* CsLaS2 [R-3m]: GGA-PBEsol (remark: without LO-TO splitting) highest Γ-point phonon frequency 239 cm⁻¹
* AlCuCo2 [Fm-3m], at the lattice parameters of Rh2CuAl: GGA-PBEsol (remark: without LO-TO splitting) highest Γ-point phonon frequency 264 cm⁻¹
* SrCuSi [P63/mmc]: r²SCAN (remark: without LO-TO splitting) highest Γ-point phonon frequency 304 cm⁻¹
* CaBaSb [P4/nmm]: GGA-PBEsol (remark: without LO-TO splitting) highest Γ-point phonon frequency 204 cm⁻¹
* Hf2SnS3Se3 [P3m1]: rVV10 (remark: without LO-TO splitting) highest Γ-point phonon frequency 325 cm⁻¹
* MgInNO [Pmc21]: MACE-MPA-0 (machine-learned potential) (remark: without LO-TO splitting) highest Γ-point phonon frequency 538 cm⁻¹
* Al3Ga2P3N2 [R3m]: GGA-PBEsol (remark: without LO-TO splitting) highest Γ-point phonon frequency 704 cm⁻¹
* Cd5S2Te3 [I-4m2]: Stillinger-Weber (force field) (remark: without LO-TO splitting) highest Γ-point phonon frequency 366 cm⁻¹
* Ca4Po3Te [Pm-3m], (001) plane strained biaxially by +3.6%, remaining dimensions unchanged: r²SCAN (remark: without LO-TO splitting) highest Γ-point phonon frequency 157 cm⁻¹
* Li2Sr [P6/mmm]: r²SCAN (remark: without LO-TO splitting) highest Γ-point phonon frequency 298 cm⁻¹
* IrRuTiMg [F-43m], biaxially strained by -1% in the (111) plane: HSE (remark: without LO-TO splitting) highest Γ-point phonon frequency 362 cm⁻¹
* Ba3Ti2O7 [I4/mmm]: MACE-MPA-0 (machine-learned potential) (remark: without LO-TO splitting) highest Γ-point phonon frequency 608 cm⁻¹